First-principles data

thortveitite-type Sc$_{2}$Ge$_{2}$O$_{7}$, interstitial Al atom
functional: r²SCAN
change in total magnetic moment of the cell on adding one Al atom: 1 μB

Ni2N [P4/mmm], interstitial Al
functional: r²SCAN
change in total magnetic moment of the cell on adding one Al atom: 0.00 μB